| crystal | space group | method | result |
|---|---|---|---|
| O4 Rb1 Sb1 Ti1 | No. 11 | r²SCAN | mean net atomic charge of Rb from Bader analysis 0.86 e; mean net atomic charge of Ti from Bader analysis 2.23 e; mean net atomic charge of Sb from Bader analysis 1.97 e; mean net atomic charge of O from Bader analysis -1.27 e |
| VO(SO4) | P-1 | r2SCAN+U | electron DOS effective mass 10 m₀; effective conduction band density of states (300 K) 8e+20 per cm³; spacing of the two lowest conduction bands in the spin channel of the CBM 0.03 eV; absolute energy difference between the majority- and minority-spin conduction band edges 0.78 eV; valence-band density-of-states effective mass 10 m₀; effective density of states in the valence band at 300 K 8e+20 per cm³ |
| Ga3 Sr4 Zn1 | No. 44 | r²SCAN | wavelength of the dip in R(λ) 480 nm; minimum reflectance of the dip 43 % |
| As3 Cu1 Hf2 | No. 115 | r²SCAN | unscreened Drude ħω_p 4.34 eV; lowest principal unscreened plasma frequency 2.46 eV; lowest plasmon energy 19.02 eV; solar absorptance of an opaque sample 47 %; visible transmittance T_vis at a film thickness of 10 nm 28 %; hyperbolic window width 0.00 eV |